Computed values

Compound	System	Method	Remark	ε̄ − EV of the second-lowest Zr d level in the conduction band [eV]	Lower band edge of the next-to-lowest Zr d level inside the conduction band, above EV [eV]	top of the second-lowest Zr d level in the conduction band above the valence band edge [eV]	Occupation of the second-lowest Zr d level in the conduction band [%]	Zr site projection of the second Zr d-derived level from the bottom of those in the conduction band [%]
zirconium-doped GeO2 in the rutile (P42/mnm) structure (Zr on 2.08% of Ge sites, 7.5×10²⁰ Zr atoms per cm³)	without spin-orbit coupling, periodic arrangement of neutral dopant atoms, undoped bulk r2SCAN cell dimensions	r²SCAN	not checked against measurements	5.08	4.93	5.14	0.0	49